Computed values

| Crystal | System | Method | Remark | Quadrupole coupling C_Q of ¹⁷O [MHz] |
|---|---|---|---|---|
| low-density non-crystalline InGaZnO4 (mass density 5.24 g/cm³) | O atom (bonded to 1 In, 1 Ga and 1 Zn at 1.96 to 2.03 Å), quenched, defect-free, sample ID 2 | r2SCAN with semicore states | such values missed their lab check; a learned potential made the glass | -3.74 |